{"compound": "ScZrTi2P2", "space_group": "No. 107", "method": "MACE-MPA-0 (machine-learned potential)", "E_form [eV atom⁻¹]": -1.2}
{"compound": "SrPdH6", "space_group": "No. 166", "method": "HSE06", "E_form [eV atom⁻¹]": -0.3}
{"compound": "Sn4C3Ge", "space_group": "No. 121", "method": "TPSS", "remark": "doubtful: it includes the strain energy of another functional's geometry", "E_form [eV atom⁻¹]": 0.6}
{"compound": "Cs3Au2Br", "space_group": "No. 71", "method": "vdW-DF3-opt1", "E_form [eV atom⁻¹]": -0.9}
{"compound": "NbMoN", "space_group": "No. 129", "method": "HSE06", "E_form [eV atom⁻¹]": -0.9}
{"compound": "Ti5MoN6", "space_group": "No. 189", "method": "PET-OMat-S (machine-learned potential)", "E_form [eV atom⁻¹]": -1.4}
{"compound": "Mg2Pb3S5", "space_group": "No. 166", "method": "PET-OMat-S (machine-learned potential)", "E_form [eV atom⁻¹]": -0.8}
{"compound": "Na3PS3", "space_group": "No. 160", "method": "r²SCAN", "E_form [eV atom⁻¹]": -1.0}
{"compound": "ordered AlP0.5As0.5", "space_group": "No. 160", "method": "PBEsol", "E_form [eV atom⁻¹]": -0.5}
{"compound": "Ba3As2P", "space_group": "No. 189", "method": "r²SCAN", "E_form [eV atom⁻¹]": -1.3}
{"compound": "NiPtTe10", "space_group": "C2/m", "method": "PET-OMat-S (machine-learned potential)", "E_form [eV atom⁻¹]": -0.1}
{"compound": "CaScSb", "space_group": "P4/nmm", "method": "r2SCAN+SOC", "E_form [eV atom⁻¹]": -1.0}
{"compound": "Sn3S3Se2Te", "space_group": "No. 146", "method": "PET-OMAD-S+D3(BJ) (machine-learned potential)", "remark": "doubtful: it relaxed to a cell whose proportions differ from the given one's by over 8%", "E_form [eV atom⁻¹]": -0.4}
{"compound": "GaAl3As2BiSb", "space_group": "No. 8", "method": "PBEsol", "E_form [eV atom⁻¹]": -0.2}
{"compound": "ordered W0.5Mo1.5Nb", "space_group": "No. 123", "method": "HSE06", "remark": "doubtful: it includes the strain energy of another functional's geometry", "E_form [eV atom⁻¹]": -0.1}
{"compound": "Cu2GeSTeSe", "space_group": "No. 4", "method": "PET-MAD-S 1.6 (machine-learned potential)", "E_form [eV atom⁻¹]": -0.2}